Simulation summary

cubic V$_{3}$Si
functional: optB86b-vdW
density of states within about 0.2 eV of the Fermi level: 1.518 states/eV per atom